First-principles data

HSE06 predicts that orthorhombic HgZn<sub>2</sub>Se<sub>2</sub>S (Cmc2<sub>1</sub>) has a valence-band N<sub>v</sub>*K* at the HSE06 level of 0.9, a hole mass m<sub>h</sub> along the lowest-mass direction with the HSE06 hybrid functional of 0.48 m_0, a largest principal hole effective mass (HSE06) of 1.06 m_0, a HSE06 minimum direct VB1–VB2 splitting near the VBM of 0.02 eV, an assured hole Fermi surface complexity factor (HSE06) of 0.9 and an assured valence-band density of states effective mass at the HSE06 level of 0.70 m_0.